DFT results

MACE-MPA-0 (machine-learned potential) run on Cl3CuRb [No. 139] finished: lowest zone-centre optic mode frequency (negative when imaginary) = 29.20 cm-1
HISS run on AgFe2S3 [No. 14] finished: largest local spin magnetic moment μ_spin = 3.072 Bohr magnetons
mBJ run on Al2GeO9Ti2 [No. 12], N_O (site 1 of 7), sublattice concentration 1/18 finished: calculated max. energy gap near E_F = 3.051 eV, calculated occupied-unoccupied gap = 3.051 eV
r²SCAN run on trirutile O6Ta2V, S_O (site 2 of 2), sublattice concentration 1/24 (remark: not the ground state) finished: total spin moment m_s of the cell = 12 Bohr magnetons, largest local spin magnetic moment μ_spin = 2.263 Bohr magnetons
PET-OMAD-S (machine-learned potential) run on AuSi2Y2 [No. 127] finished: C44 = 91.71 GPa, Voigt-Reuss-Hill Poisson ratio ν_VRH = 0.208, longitudinal wave speed c_L in a polycrystal = 4.860 km s⁻¹, transverse acoustic velocity v_T in polycrystalline form = 2.951 km s⁻¹, θ_D^el = 359.8 K
rSCAN run on S2Se4Sn2Zr [No. 8], two-dimensional crystal, number of layers: 2 (remark: doubtful) finished: IP = 6.40 eV
N12 run on BaPb2S3 [No. 164] finished: mean clamped-ion dielectric constant = 8.440, static refractive index n(0) averaged over directions = 2.905
r2SCAN+SOC run on Ta2WB2 [P4/mbm], (100) surface, 12.1 Å film finished: density of states within about 0.2 eV of the Fermi energy = 0.387 states/eV per atom
rMS-RPBEl run on Al6AuPd5 [No. 10], (001) surface plane, 19.5 Å thick film finished: work function φ = 4.67 eV
HSE run on Ba3Pd2Ge4, (110) film, about 8 Å thick (on the ordered crystal's own axes), with Pt for the outermost Pd (remark: doubtful: this k-mesh is coarse for a metal) finished: work function φ = 3.20 eV
PBEsol+D3(BJ) run on Bi2S2Se [No. 71], As_Se, with 11.1% arsenic finished: calculated occupied-unoccupied gap = 0.226 eV
r2SCAN+D3(BJ) run on SSe7Sn3Ti [No. 6], Te_Se (site 3 of 7), sublattice concentration 1/14 finished: substitution energy E_sub = 0.65 eV